DFT results

compound, symmetry, case, functional, remark, result
CrB-type calcium monosilicide, -, -, DFT-r2SCAN, -, density of states within about 0.2 eV of the Fermi level 0.382 states/eV per atom
GeBiSbTe₄, "R3m, No. 160", "nanosheet, 2 layers", rev-vdW-DF2, doubtful, electron affinity 4.4 eV
VWNb₂O₈, "P2/m, No. 10", -, DFT (LDA), doubtful: the cell's symmetry or starting geometry may have kept it from a lower structure, density of states within about 0.4 eV of the Fermi level 0.508 states/eV per atom; spin polarisation near the Fermi level 21.89 %; largest spin moment on one atom 0.976 μB
radium, -, "film, in (110) orientation,, about 11 Å thick, with Mo for the outermost Ra", DFT-PBEsol, -, density of states within about 0.2 eV of the Fermi level 0.936 states/eV per atom; spin polarisation near the Fermi level -61.56 %; largest spin moment on one atom 4.099 μB